Crystal & Space group & Functional & Average electron effective mass [m₀] \\
\hline
GaIn$_2$Sc$_3$N$_6$ & R3, rhombohedral & PW91 & 0.20 \\
CdSr$_2$Si$_2$O$_7$ & P$\bar{4}$2$_1$m, tetragonal & PBEsol & 0.44 \\